Simulation summary

| Formula | Space group | System | Functional | Lowest zone-centre optic mode frequency (negative when imaginary) [cm⁻¹] |
|---|---|---|---|---|
| Ta3Pt4Cu | Pmmm | on the lattice of Ta3Ru4Cu | PET-MAD-S 1.6 (machine-learned potential) | -116.1 |